Calculated properties

Si2H6* → 2 SiH3* on mixed Ni/Si-terminated NiSi(111) with 8.6 CO/nm² preadsorbed, 1.16 nm² surface supercell; optB88-vdW//rev-vdW-DF2 (remark: not checked against measurements; the surface itself rearranges; the layer rearranges into a higher form than its reference, and a lower one may exist); energy of reaction with all species adsorbed separately: -0.51 eV
amorphous SiO2 with 4.1 OH per nm², reaction O-H* + O-SiHMe2* → (O)2SiMe2* + H2 (later ligand exchange; following O-H* + SiH2Me2 → O-SiHMe2* + H2; the grafted Si is bonded to one O of the surface), 1.45 nm² cell; r2SCAN+rVV10 (remark: not checked against measurements; one patch of a glass that a learned potential made); reaction energy to the separated products: -0.62 eV; ΔE(ads. products), pre-desorption reaction energy: -0.68 eV; desorption energy of the volatile product: 0.05 eV
glassy WO3, reaction W-O + HBr → W-Br + H-O of one molecule with one W-O bond, typical W–O site, d = 1.69 Å, attacked W coordinated by 5 O, leaving O coordinated by 1 W; r2SCAN+rVV10 (remark: this method missed its lab check on reaction energies; a learned potential made the glass; its cells are open ones, with large voids; the search is unsure in glasses with a metal; the attacked bond doesn't fully break); reaction energy ΔE referenced to the isolated molecule and the bare glass, negative if favorable: -0.25 eV
elementary step HCOOH(ad) → COOH(ad) + H(ad) on acac-modified Mo(321) (ligand density 1.8 nm⁻²), 1.67 nm² cell, acac: acetylacetonate; r2SCAN+rVV10//rev-vdW-DF2 (remark: not checked against measurements; the layer has a lower arrangement that the search missed); energy of reaction with all species adsorbed separately: -0.95 eV
reaction TiF4* + Si* → TiF3* + SiF* on Si/Ti-terminated C54-TiSi2(131) (axes a < b < c); r2SCAN+rVV10//rev-vdW-DF2 (remark: this method puts whole depositions too far uphill); energy of reaction with all species adsorbed separately: -0.05 eV
dissociation of adsorbed CH2CC into adsorbed CHCC and H on the Hf/N-terminated HfN(100) surface; RPBE//rev-vdW-DF2 (remark: not checked against measurements); energy of reaction with all species adsorbed separately: 0.44 eV
the reaction Al(CH3CH(CH2)CH3)3I* → Al(CH3CH(CH2)CH3)3* + I* on Al/Cu-terminated η2-CuAl(001) (axes b < c < a); r2SCAN+rVV10//rev-vdW-DF2 (remark: this method puts whole depositions too far uphill; a pose with a barely broken bond is lower); energy of reaction with all species adsorbed separately: -0.33 eV
scission of chemisorbed Ni(NO) into adsorbed Ni and adsorbed NO on Al-terminated NiAl(100); rev-vdW-DF2 (remark: this method puts whole depositions too far uphill); energy of reaction with all species adsorbed separately: -1.28 eV